Crystal  Space group  Case  Functional  Remark  Result
SrRh2SiGe  I4mm  Pb substituting for Ge, 1 in 5  HSE06 hybrid DFT  -  ΔE_sub 1.31 eV
trigonal TaNbCN  #156  -  HSE06 hybrid DFT  -  density of states N(E) averaged over approximately E_F ± 0.4 eV 0.300 states/eV per atom
orthorhombic LaNpAu4Ge4  #65  -  GGA-PBEsol  doubtful: the cell and its end members may not have kept one structure  ΔE_mix vs. I4/mmm NpAu2Ge2 and I4/mmm LaAu2Ge2 144.9 meV/atom
D022 niobium trialuminide  -  Al-site Be (site 1 of 2), x_Be = 3.7%  GGA-PBEsol  -  density of states N(E) averaged over approximately E_F ± 0.4 eV 0.214 states/eV per atom
trigonal BaCd2N2  #164  -  r2SCAN meta-GGA  -  computed energy band gap 0.24 eV
Cu2ZnBr4  I-42m  -  DFT-LDA  -  hole conductivity effective mass (directional harmonic mean) 1.026 m0
tetragonal Hf2Ir  #140  Ir-site Ag, x_Ag = 25%  PBEsol+SOC  -  density of states N(E) averaged over approximately E_F ± 0.4 eV 1.100 states/eV per atom
trigonal CsGeBiBr6  #149  (11-20) surface plane, 7.3 Å thick film  HSE12s  -  computed energy band gap 3.52 eV
tetragonal NbNi  #123  (101) surface plane, 13.2 Å thick film  BEEF-vdW  -  density of states N(E) averaged over approximately E_F ± 0.2 eV 1.128 states/eV per atom
tetragonal NiNbO4  #109  -  SOGGA11  -  maximum site-projected spin moment 0.778 μ_B
tetragonal La2Ni2Ga  #127  (100) surface plane, 3.6 Å thick film  DFT-LDA  doubtful  density of states N(E) averaged over approximately E_F ± 0.2 eV 0.791 states/eV per atom
TaS2  R-3m  F substituting for S (site 1 of 2), 1 in 16  HSE06+D3(BJ)  -  density of states N(E) averaged over approximately E_F ± 0.4 eV 0.341 states/eV per atom